Simulation summary

crystal; case; method; minimum interatomic distance between Ta of the adsorbed molecule and Mo of the substrate surface [Å]; minimum interatomic distance between N of the adsorbed molecule and Mo of the substrate surface [Å]; max. Δd/d0 of the molecule's Ta-N bonds on adsorption [%]; Bader net charge of the adsorbate [e]
bare Mo(110); (tert-butylimido)tris(dimethylamido)tantalum adsorbed, 1.12 nm² cell; r2SCAN+rVV10; 2.68; 2.04; 15; -0.97